Calculated properties

As1 Ba3 I1 Se2 Sr1 (Pm, #6); PET-OMat-S+D3(BJ) (machine-learned potential); mean atomic volume 37 Å³ per atom
Ge3 La2 Pt1 (Imm2, #44); PET-OMAD-S (machine-learned potential); E_form -1.0 eV/atom